DFT results

When the gas-phase dissociative ionization e⁻ + Hmmp → (CH3)2COH + CH2OMe⁺ + 2 e⁻ (parent molecule: 1-methoxy-2-methyl-2-propanol) is calculated with ωB97M-V//ωB97X-D3(BJ), the thermodynamic threshold energy at 0 K is 10.46 eV.